DFT results

- huntite-type gadolinium iron borate: r2SCAN+D4, Reuss's bound, as under hydrostatic pressure bulk modulus 174 GPa